Calculated properties

According to r²SCAN, a (010)-oriented surface of monoclinic ZnH2Se2O8 (P21/c) (outermost layer O (out of 3 O), subsurface Se, 2 O (out of 3 O), O and ZnH) has an energy of filled surface states above the top of the valence band of 0.84 eV and an isotropic part of the surface stress tensor (positive for tension) of -0.2 N/m.
At the HSE level, P_Si–P_Si in zinc blende SiC shows a binding energy of the complex for P_Si• + P_Si• -> (P_Si–P_Si)•• (positive = bound) of -0.48 eV.
According to HSE, B_C in α-Al4SiC4 (Wyckoff position 2b at (1/3, 2/3, 0.21)) (remark: further charges may be stable) has a trap level E_t − E_v (-/0) of 0.32 eV and a trap depth E_c − E_t (-/0) of 1.61 eV.
According to r²SCAN+U, the (0001) surface of BaSrFe4O8 (P-31m) (ending in half a plane of Sr over 3 O) has a surface energy γ of 0.9 J/m2.
At the r²SCAN+rVV10 with HSE06 band edges level, N_Se in tetragonal Mg2TeSe (I-42d) (at the chemical potential limit most favorable to the defect) (remark: further charges may be stable) shows a ΔE_f(q = 0) with the Fermi energy at the VBM of 2.03 eV and a ΔE_f(q = -1) with the Fermi energy at the VBM of 2.82 eV.
At the r²SCAN+rVV10 level, neutral Va_Ga in hexagonal GaTe (P63/mmc) (Ga-rich) shows a formation energy before geometry optimization of 2.58 eV.
At the r²SCAN+rVV10 with HSE06 band edges level, Mg_La in orthorhombic Bi2La4S9 (Pnma) (Wyck. 4c, x/a = 0.32, y/b = 0.25, z/c = 0.27) shows a trap level E_t − E_v (-/+) of 0.36 eV and a trap depth E_c − E_t (-/+) of 1.34 eV.
At the r²SCAN level, a (100)-oriented surface of arsenopyrite-type RhSb2 (outermost layer Sb, subsurface Rh) shows an isotropic part of the surface stress tensor (positive for tension) of 0.3 N/m.